DFT results

formula & case & functional & remark & result \\
\hline
non-crystalline Ga2O3 & Ga-site La (La_Ga) & DFT-HSE06 & this method failed its lab check; a learned potential made the glass; the carrier often lies away from the defect & std. dev. of the +1/0 charge transition level (above VBM, over sites) 0.24 eV \\
non-crystalline Si2N2O & Si-site Hf (Hf_Si) & DFT-HSE06 & this method failed its lab check in oxides; a learned potential made the glass & std. dev. of the 0/-1 charge transition level (above VBM, over sites) 0.68 eV \\